{"compound": "dried non-crystalline SiO2 with strained, surface-exposed Si and free OH at an areal density of 1.4 nm⁻²", "system": "O atom (bonded to Ru, and to Si of the surface) of intact adsorbed RuO4, coverage 0.69 per nm²", "method": "r2SCAN ΔSCF on r2SCAN+rVV10 geometries", "remark": "its lab check passed, but had no case like this; one small patch, and a learned potential made the glass; the surface is metastable, as it has a lower form", "initial-state contribution to the O 1s core-level shift relative to the substrate peak [eV]": 2.07}
{"compound": "bare α-Al2O3(0001)", "system": "O atom (in C5HF6O2; bonded to C, and to Al of the surface; one of 2 alike) of reacted hexafluoroacetylacetone (enol) (split into C5HF6O2 (on Al) and H (on O)), coverage 0.73 per nm²", "method": "r2SCAN ΔSCF on r2SCAN+rVV10 geometries", "remark": "not checked against measurements; other products may be lower", "initial-state part of the O 1s shift (relative to O bonded to C in gaseous Hhfac) [eV]": 0.45}
{"compound": "hydroxylated monoclinic HfO2(-111), with 2.3 terminal OH and 2.3 bridging OH per nm²", "system": "surface O atom (bonded to 2 Hf, and to C of the adsorbate; 0.4 Å below the adsorbate-free surface's top heavy atom) beside reacted CF2 (split into CHF (with H from the slab, on O) and F (on Hf)), coverage 0.76 per nm²", "method": "r2SCAN ΔSCF on r2SCAN+rVV10 geometries", "remark": "its lab check passed, but had no case like this; other products may be lower", "initial-state contribution to the O 1s core-level shift relative to the substrate peak [eV]": 2.37}
{"compound": "adsorbate-free Si(100) with buckled Si-Si dimers in a p(2×2) arrangement", "system": "O atom (bonded to N, and to Si of the surface) of intact adsorbed Co(CO)3(NO), coverage 0.85 per nm²", "method": "r2SCAN ΔSCF on r2SCAN+rVV10 geometries", "remark": "not checked against measurements", "initial-state O 1s chemical shift referenced to N-bonded O in the free Co(CO)3(NO) molecule [eV]": -2.06}
{"compound": "bare hexagonal La2O3(0001)", "system": "surface O atom (bonded to 3 La; level with the surface's top heavy atom; one of 9 alike)", "method": "r2SCAN ΔSCF on r2SCAN+rVV10 geometries", "remark": "its lab check passed, but had no case like this; the substrate's O line converged slowly", "initial-state contribution to the O 1s core-level shift relative to the substrate peak [eV]": -0.15}
{"compound": "clean a-InGaZnO4 slab", "system": "O atom (bonded to Ru, and to In of the surface) of intact adsorbed RuO4, coverage 0.86 per nm²", "method": "r2SCAN ΔSCF on r2SCAN+rVV10 geometries", "remark": "not checked against measurements; one small patch, and a learned potential made the glass", "initial-state O 1s chemical shift referenced to Ru-bonded O in the free RuO4 molecule [eV]": -0.58}
{"compound": "model 4 of the SiO2/Si(001) interface", "system": "O atom (bonded to 2 Si at 1.63 to 1.64 Å with an angle of 138°; 3.2 Å from the defect's centre; 0.1 Å into the Si from the interface) at a Si dangling bond (backed by three Si, a centre of the Pb family) (charge 0; spin moment 1 μB; 1.3 Å into the Si from the interface) in a stack", "method": "PBEsol ΔSCF on HSE06 geometries", "remark": "atoms' shifts narrowly missed their lab check; one small model of the interface; includes this model's interface dipole", "initial-state contribution to the O 1s core-level shift relative to the mean line position inside defect-free amorphous SiO2 [eV]": 0.15, "final-state term in ΔEB(O 1s), taking the interior mean of the defect-free amorphous SiO2 as zero [eV]": -1.32}